{"formula": "MgF2(110)", "case": "ligand transfer F* + AlCl(CH3)2 → CH3* + AlFCl(CH3), which hands CH3 to a top Mg atom (originally bonded to 5 F; already with 1 CH3 in place of as many F), surface area of 1.58 nm² per cell", "xc": "r²SCAN+rVV10", "zero-point correction to the adsorption energy before reaction [eV]": 0.03}